First-principles data

| crystal | space group | case | functional | remark | energy relative to the P-42m order [meV/atom] |
|---|---|---|---|---|---|
| ordered Sn0.125Ge0.125Si0.75 | Cm, No. 8 | Cm-ordered, unlike-pair fraction 50% | r2SCAN0 | doubtful: it includes the strain energy of another functional's geometry | -4.140 |